Simulation summary

We ran PBEsol on Pt substituting for Ir (next to 12 Ir) in CrIr7 (Fm-3m) (1 in 28) and found that its density of states within about 0.4 eV of the Fermi level is 0.879 states/eV per atom, its spin polarisation near the Fermi level is 12.16 % and its largest spin moment on one atom is 1.829 μB. We ran PET-MAD-S 1.6 (machine-learned potential) on Na2Li2Ta3NbTe8 (#8) and found that its volume is 24.1 Å³ per atom. When the IrNi5Zn4(110) surface (#123) (3.7 Å slab) is calculated with PBEsol, the surface energy is 2.10 J/m². When the (100) surface of K5H4F (Immm) (3.9 Å film) is calculated with r2SCAN+rVV10, the surface energy is 0.37 J/m². When the CsLiCd3O4(010) surface (#8) (5.6 Å slab) is calculated with PBEsol, the surface energy is 0.74 J/m². We ran SevenNet-l3i5 (machine-learned potential) on V11Mo (#71) and found that its formation energy is -0.03 eV per atom. When K2AlGaSe4 (#5) is calculated with PET-OMat-S+D3(BJ) (machine-learned potential), the volume is 28.7 Å³ per atom. We ran PBEsol on the neutral Pd vacancy (V_Pd) in a sheet of PdSeO3 (supercell size: 40 atoms, reference: pure elements) (remark: doubtful) and found that its formation energy is 1.76 eV. When a K-on-Ca substitution (K_Ca) in K2NiF4-type Ca2SiO4 (#139) (1 in every 10 substituted) is calculated with MACE-MPA-0 (machine-learned potential), the substitution energy is 3.55 eV. We ran HSE12 on Ba3Hf2InO9 (#164) and found that its density of states within about 0.4 eV of the Fermi level is 0.546 states/eV per atom. We ran PET-OMAD-S (machine-learned potential) on the (100) surface of PtAu3In2 (C2/m) (12.7 Å film) and found that its surface energy is 1.02 J/m². We ran AM05 on a Hg-on-In substitution (Hg_In) (site 2 of 3) in Cu4In3Sn (#25) (1 in every 12 substituted) and found that its density of states within about 0.4 eV of the Fermi level is 0.311 states/eV per atom.